Calculated properties

Compound  Case  Functional  Remark  Result
the aqueous equilibrium [MoO3(OH)]⁻ + C4H6O5 ⇌ [MoO2(C4H4O5)(OH)(H2O)]⁻  ligand, in any protonation state: L-malate  ωB97M-V/SMD//B3LYP-D4 with 12 explicit outer waters  not checked against measurements, and ωB97M-V/SMD's mean absolute error on binding constants is 2.5 log units  log_10 K (25 °C) 3.4; ΔG°_rxn(25 °C) -19.2 kJ/mol
the aqueous equilibrium [MoO2(C6H4O2)(OH)(H2O)]⁻ + C6H6O2 ⇌ [MoO2(C6H4O2)(C6H5O2)(H2O)]⁻ + H2O  ligand, in any protonation state: catecholate  r²SCAN-D4/SMD//B3LYP-D4 with 12 explicit outer waters  not checked against measurements, and ωB97M-V/SMD's mean absolute error on binding constants is 2.5 log units  log_10 K (25 °C) 3.1